| Crystal | Space group | System | Method | Remark | Result |
|---|---|---|---|---|---|
| AlGeSbO₆ | P4₂nm | - | r2SCAN | - | heat of formation -2.16 eV/atom |
| AlLuCs₂O₄ | Pca2₁ | - | r2SCAN | - | volume 19.7 A^3/atom |
| ZnK₂Te₂ | I4/mmm | - | r2SCAN | - | net magnetic moment μ 0.00 μ_B/atom |
| RhLiSiO₄ | Pnma | - | r2SCAN | - | net magnetic moment μ 0.00 μ_B/atom |
| MoMn₂N₃ | P6₃/mmc | - | r2SCAN | - | volumetric mass density 7.05 g/cc; energy above the convex hull of competing phases 11 meV per atom; cohesive energy 5.02 eV/atom; electronic DOS g(EF) 0.29 per eV per atom |
| MoSrBa₂O₆ | I4/m | NSP calculation | PBE | - | heat of formation -2.62 eV/atom |
| CuMgSm | P6̄2m | - | r2SCAN | - | volumetric mass density 5.97 g/cc; energy above the convex hull of competing phases 8 meV per atom; electronic DOS g(EF) 0.84 per eV per atom |
| manganese(III) arsenate (MnAsO₄) | C2/c | - | r2SCAN | - | heat of formation -1.64 eV/atom |
| nickel dibromide (NiBr₂) | R3̄m | - | r2SCAN+rVV10 | - | calculated monolayer Eg,dir − Eg 0.75 eV; isolated-layer ionization energy IE (work function if metallic) 6.61 eV; work function difference ΔΦ between the two faces of a free-standing layer 0.00 eV; calculated Eg(monolayer) − Eg(bulk) 0.01 eV; isolated-layer net areal moment density m/A 17.4 μB per nm² |
| Sr₂AsF | Pmmn | - | the RPA on formation and cohesion (on PBEsol's orbitals) | from grey As | RPA-calculated E_form -2.30 eV/atom |
| LiNaS | P4̄3m | - | r2SCAN+rVV10 | - | volume 19.0 A^3/atom |
| CrMnCs₂Cl₆ | I4/mmm | - | r2SCAN+rVV10 | - | heat of formation -1.94 eV/atom |
| MnFeBO4 | Pnma | - | r2SCAN | - | largest local moment 3.97 Bohr magnetons; magnetic polarization J 0.00 T; ferromagnetic stabilization energy relative to the lowest competing magnetic order -196 meV per magnetic atom |
| Ce2YbHfO6 | P21/c | - | r2SCAN+U | - | largest local moment 0.98 Bohr magnetons; magnetic polarization J 0.16 T; ferromagnetic stabilization energy relative to the lowest competing magnetic order 2 meV per magnetic atom |
| Fr₂BeOsC₆N₆ | Fm3̄m | - | r2SCAN+rVV10 | - | heat of formation -0.33 eV/atom |
| BaHfF6 | P42/mcm | - | r2SCAN | - | heat of formation -4.15 eV/atom |